Task: estimate the DFT (PBEsol) result for Mo_Sn (3-fold site) in monoclinic tin oxide (Sn3O4) (P21/c, #14) (1 in 12).
Answer: net spin moment of the cell 0.000 μB and largest spin moment on one atom 0.000 μB